Crystal; Symmetry; Functional; Result
Sr5CaSe6; P-62m; hybrid DFT (HSE06); E_mix (ref. CaSe and SrSe, both P63/mmc) 6.164 meV atom⁻¹
Sr2CaSe3; Cmcm; DFT (PBEsol); "E_mix (ref. CaSe and SrSe, both P63/mmc) 10.06 meV atom⁻¹; directionally averaged hole effective mass (harmonic mean) 0.334 m₀"